AlCuSc<sub>2</sub> (space group P4/mmm, tetragonal) by r2SCAN => EFG V<sub>zz</sub> (Sc) 0.10 ×10²¹ V/m², quadrupole asymmetry parameter for scandium 0.00, magnitude of e²qQ/h at the Sc site 0.509 MHz, highest Sc NQR frequency 0.109 MHz, EFG V<sub>zz</sub> (Cu) 0.72 ×10²¹ V/m², quadrupole asymmetry parameter for copper 0.00
FeH<sub>6</sub>Sr<sub>2</sub> (space group Fm-3m, cubic) by r2SCAN => EFG V<sub>zz</sub> (Sr) 0.00 ×10²¹ V/m², EFG V<sub>zz</sub> (Fe) 0.00 ×10²¹ V/m², EFG V<sub>zz</sub> (H) 0.78 ×10²¹ V/m², quadrupole asymmetry parameter for hydrogen 0.00, magnitude of e²qQ/h at the H site 0.054 MHz, highest H NQR frequency 0.040 MHz
AlF<sub>6</sub>In (space group C2/m, monoclinic) by r²SCAN+rVV10 => EFG V<sub>zz</sub> (In) 10.3 ×10²¹ V/m², quadrupole asymmetry parameter for indium 0.70, magnitude of e²qQ/h at the In site 193 MHz, highest In NQR frequency 30.8 MHz, EFG V<sub>zz</sub> (Al) -0.68 ×10²¹ V/m², quadrupole asymmetry parameter for aluminum 0.70
Pd2Ag2AuIn2 (space group C2/m) by r2SCAN => EFG V<sub>zz</sub> (In) 1.93 ×10²¹ V/m², quadrupole asymmetry parameter for indium 0.31, magnitude of e²qQ/h at the In site 35.9 MHz, highest In NQR frequency 5.95 MHz
AlCa<sub>14</sub>Mg (space group Amm2, orthorhombic) by r2SCAN => EFG V<sub>zz</sub> (Mg) 0.95 ×10²¹ V/m², quadrupole asymmetry parameter for magnesium 0.02, magnitude of e²qQ/h at the Mg site 4.56 MHz, highest Mg NQR frequency 1.37 MHz, EFG V<sub>zz</sub> (Al) 1.26 ×10²¹ V/m², quadrupole asymmetry parameter for aluminum 0.17
BaHI2 (space group C2/m) by r²SCAN+rVV10 => EFG V<sub>zz</sub> (Ba) 4.26 ×10²¹ V/m², quadrupole asymmetry parameter for barium 0.07, magnitude of e²qQ/h at the Ba site 24.3 MHz, highest Ba NQR frequency 12.2 MHz, EFG V<sub>zz</sub> (H) 2.98 ×10²¹ V/m², quadrupole asymmetry parameter for hydrogen 0.08
Pt<sub>3</sub>Ru<sub>3</sub>V<sub>2</sub> (space group Pmmm, orthorhombic) by r2SCAN => EFG V<sub>zz</sub> (V) 0.86 ×10²¹ V/m², quadrupole asymmetry parameter for vanadium 0.76, magnitude of e²qQ/h at the V site 1.09 MHz, highest V NQR frequency 0.218 MHz
LaNi<sub>2</sub>PSb (space group P4/nmm, tetragonal) by r2SCAN => EFG V<sub>zz</sub> (La) -3.54 ×10²¹ V/m², quadrupole asymmetry parameter for lanthanum 0.00, magnitude of e²qQ/h at the La site 17.6 MHz, highest La NQR frequency 3.78 MHz, EFG V<sub>zz</sub> (Sb) 5.76 ×10²¹ V/m², quadrupole asymmetry parameter for antimony 0.00